Relaxed structures from a DFT study of As on N's site next to Li on Ga's site in GaN (P63mc)

They can include metastable forms, forms that only their symmetry keeps from distorting, and reference structures, such as a clean host or a free molecule. Many lattices were held, and may come from another functional. Learned potentials proposed many of the starting structures, and made any amorphous part.

A supercell with the defect (1 As, 77 Ga, 1 Li and 77 N atoms, charge -1, net moment 1 μB), relaxed in HSE06:
156
Lattice="11.1438 -2.7574 5.1846 -1.592 -8.2721 10.3692 6.3679 -5.5148 -10.3692" pbc="T T T"
N 7.958 -6.426 -8.411
Ga 6.362 -7.347 -7.786
N 9.569 -7.36 -5.84
N 12.735 -7.35 -5.819
N 6.361 -7.348 -5.846
N 4.764 -4.605 -5.845
Ga 6.378 -9.169 -5.176
Ga 9.557 -9.187 -5.175
Ga 7.965 -6.468 -5.186
Ga 4.782 -6.43 -5.181
Ga 11.14 -6.43 -5.176
N 7.962 -6.553 -3.283
Li 7.963 -4.59 -3.334
N 6.261 -3.616 -3.285
N 6.354 -9.208 -3.229
N 9.571 -9.215 -3.229
N 12.743 -9.191 -3.24
N 15.914 -9.195 -3.25
N 4.773 -6.434 -3.228
N 11.148 -6.434 -3.225
N 3.152 -3.676 -3.232
Ga 4.774 -10.112 -2.591
Ga 7.961 -10.1 -2.598
Ga 11.156 -10.118 -2.598
Ga 14.328 -10.11 -2.594
Ga 12.731 -7.351 -2.594
Ga 15.912 -7.361 -2.601
Ga 6.388 -7.343 -2.603
Ga 9.534 -7.349 -2.602
Ga 4.787 -4.578 -2.605
As 7.962 -4.596 -0.949
N 6.36 -12.867 -0.638
N 4.75 -10.144 -0.639
N 7.956 -10.118 -0.638
N 11.173 -10.14 -0.644
N 14.333 -10.108 -0.641
N 3.175 -7.356 -0.638
N 6.314 -7.437 -0.639
N 9.601 -7.441 -0.637
N 12.741 -7.358 -0.64
N 4.671 -4.593 -0.638
N 11.253 -4.594 -0.636
N 3.166 -1.83 -0.636
Ga 4.764 -11.967 0.008
Ga 11.157 -11.964 -0.004
Ga 7.945 -11.944 0.006
Ga 14.333 -11.944 -0.001
Ga 9.583 -9.25 -0.004
Ga 6.337 -9.245 -0.003
Ga 12.743 -9.193 -0.002
Ga 7.958 -6.674 0.032
Ga 4.772 -6.433 -0.005
Ga 11.145 -6.435 -0.007
Ga 14.332 -6.438 0.003
Ga 3.115 -3.673 -0.002
Ga 6.159 -3.559 0.031
Ga 1.581 -0.912 0.005
N 9.544 -14.699 1.949
N 11.146 -11.955 1.949
N 3.194 -9.189 1.947
N 6.367 -9.202 1.948
N 4.776 -11.957 1.961
N 7.954 -11.95 1.96
N 14.325 -11.95 1.954
N 9.56 -9.207 1.951
N 12.733 -9.197 1.953
N 7.954 -6.472 1.969
N 1.597 -6.428 1.954
N 4.776 -6.433 1.953
N 11.131 -6.434 1.951
N 3.17 -3.674 1.952
N 6.335 -3.66 1.97
N 9.578 -3.664 1.97
Ga 7.956 -4.6 2.536
Ga 6.367 -12.866 2.624
Ga 9.553 -12.866 2.59
Ga 12.737 -12.869 2.59
Ga 4.777 -10.113 2.59
Ga 7.961 -10.109 2.589
Ga 11.149 -10.12 2.596
Ga 14.334 -10.107 2.592
Ga 3.183 -7.353 2.59
Ga 6.351 -7.369 2.603
Ga 9.559 -7.37 2.599
Ga 12.725 -7.356 2.585
Ga 1.583 -4.592 2.597
Ga 4.755 -4.601 2.602
Ga 11.162 -4.602 2.598
Ga 3.183 -1.837 2.588
Ga 6.36 -1.821 2.602
N 14.318 -15.631 4.549
N 9.571 -12.874 4.529
N 12.736 -12.871 4.542
N 1.64 -10.115 4.545
N 4.789 -10.094 4.529
N 7.968 -10.092 4.528
N 11.142 -10.116 4.547
N 9.543 -7.354 4.547
N 12.692 -7.359 4.54
N 3.19 -7.347 4.544
N 1.596 -4.585 4.548
N 4.776 -4.6 4.549
N 7.953 -4.6 4.509
N 11.14 -4.596 4.549
N 6.373 -12.863 4.582
N 6.363 -7.358 4.551
Ga 12.731 -14.704 5.187
Ga 11.147 -11.953 5.194
Ga 14.323 -11.95 5.181
Ga 4.741 -11.929 5.182
Ga 8.001 -11.926 5.185
Ga 3.21 -9.185 5.195
Ga 6.377 -9.199 5.194
Ga 9.554 -9.191 5.195
Ga 12.73 -9.194 5.185
Ga 1.606 -6.421 5.185
Ga 4.778 -6.436 5.19
Ga 7.952 -6.433 5.174
Ga 11.123 -6.434 5.186
Ga 6.37 -3.678 5.173
Ga 9.538 -3.685 5.167
N 12.736 -14.706 7.135
N 8.072 -11.888 7.085
N 11.179 -11.948 7.14
N 3.177 -9.164 7.142
N 6.375 -9.194 7.144
N 9.571 -9.164 7.141
N 1.591 -6.425 7.137
N 4.785 -6.441 7.14
N 7.96 -6.429 7.131
N 11.145 -6.424 7.134
Ga 9.545 -12.851 7.767
Ga 12.751 -12.868 7.778
Ga 1.603 -10.112 7.773
Ga 4.774 -10.13 7.767
Ga 7.974 -10.131 7.768
Ga 11.145 -10.111 7.772
Ga 6.375 -7.365 7.775
Ga 0.005 -7.348 7.776
Ga 3.182 -7.341 7.776
Ga 9.555 -7.341 7.774
N 11.166 -10.099 9.732
N 4.727 -10.025 9.732
N 8.018 -10.027 9.733
N 6.38 -7.357 9.73
N 3.17 -7.319 9.731
N 9.57 -7.316 9.727
Ga 11.216 -11.942 10.371
Ga 8.173 -11.832 10.401
Ga 6.374 -9.198 10.364
Ga 3.148 -9.142 10.366
Ga 9.594 -9.138 10.369
N 11.154 -11.943 12.327
N 6.367 -9.195 12.323
N 9.556 -9.191 12.325
Ga 7.963 -10.097 12.969
